{"compound": "GdSbO4", "space_group": "P2/c", "method": "DFT-PBEsol", "heat of formation [eV atom⁻¹]": -2.4}
{"compound": "Rb2LaBiS4", "space_group": "P2/m", "system": "strontium at the lanthanum position, 1 out of 4", "method": "DFT-r2SCAN", "calculated widest gap in the density of states around E_F [eV]": 2.251, "calculated energy gap between occupied and unoccupied states [eV]": 0.000}